Computed values

compound  space group  functional  magnetic moment [μB/atom]
SrAl2ZrO6  C2/c  r²SCAN  0.00
Ir2SnB  Pmmn  r²SCAN  0.00
tetragonal CrFeGe  P4/nmm  r²SCAN  0.00
Ta2PtSn3  Cmmm  r²SCAN  0.00